DFT results

formula & space group & functional & result \\
\hline
WTa$_2$C$_3$ & Immm & r²SCAN & calculated density 14.83 g cm⁻³; energy relative to the most stable decomposition products 154 meV atom⁻¹; cohesive energy 8.15 eV/atom; DOS at the Fermi level 0.36 per eV per atom \\
Ni$_3$Sb & I4/mmm & r²SCAN & calculated density 9.82 g cm⁻³; energy relative to the most stable decomposition products 20 meV atom⁻¹; cohesive energy 4.23 eV/atom; DOS at the Fermi level 0.36 per eV per atom \\
Ba3PbO5 & P4/ncc & r2SCAN+rVV10 & calculated density 6.71 g cm⁻³; energy relative to the most stable decomposition products 80 meV atom⁻¹; cohesive energy 4.97 eV/atom \\
NaLi2SF & P63/mmc & r2SCAN+rVV10 & calculated density 1.94 g cm⁻³; energy relative to the most stable decomposition products 44 meV atom⁻¹; cohesive energy 3.75 eV/atom \\